Simulation summary

| Crystal | Space group | Case | Method | Result |
|---|---|---|---|---|
| lanthanum cobalt platinum silicide LaCo2Pt2Si | Cmmm, no. 65 | - | PBEsol | magnetic moment 0.28 μB per atom |
| magnesium bismuth oxide MgBi2O6 | P42/mnm, no. 136 | Ga_Mg, 1 of 4 replaced | MACE-MPA-0 (machine-learned potential) | substitution energy 0.85 eV |